r2SCAN+U+rVV10 gives trigonal MnV$_{3}$Cl$_{8}$(01$\bar{1}$8) surface [#164] a surface energy σ of 0.42 J m-2.
r2SCAN+rVV10 gives CdSnN2 [Pna21] an average volume per atom of 15.5 Å^3/atom.